CaMgPb (Pnma), (210)-oriented surface
functional: r2SCAN+rVV10
γ_surf: 0.83 J m-2

zabuyelite (Li2CO3) (C2/c)
functional: r²SCAN
elongation of the equilibrium morphology: 1.23
flatness of the crystal's equilibrium form: 2.02
percentage area of the main crystallographic form in the equilibrium habit: 45 %
weighted surface energy of the Wulff shape: 0.416 J m-2
E_f of a 5 nm nanoparticle: -1.986 eV atom⁻¹
Wadell sphericity of the Wulff polyhedron: 0.80

Sc5Ir3 (P63/mcm), (0001)-oriented surface
functional: r²SCAN
γ_surf: 1.25 J m-2

DyCoO3 (Pnma)
functional: r²SCAN
B0: 225 GPa